Calculated properties

* V_O+H complex in a-InGeO with In:Ge = 5:1: DD-PBE0 (remark: a learned potential made the glass; not checked against measurements) σ(ΔE) over sites per H for vacancy filling from H₂(g), q_empty = 0, q_filled = +1, EF = E_CBM 0.31 eV, σ(ΔE) over sites per H for vacancy filling from H₂(g), q_empty = +2, q_filled = +1, EF = E_CBM 0.43 eV
* hydrogen-occupied oxygen vacancy (one H) in a-In-Sn-Zn-O, metal atomic ratio In:Sn:Zn = 4:1:1: DD-PBE0 (remark: a learned potential made the glass; not checked against measurements) σ(ΔE) over sites per H for vacancy filling from H₂(g), q_empty = 0, q_filled = +1, EF = E_CBM 0.29 eV, σ(ΔE) over sites per H for vacancy filling from H₂(g), q_empty = +2, q_filled = +1, EF = E_CBM 0.47 eV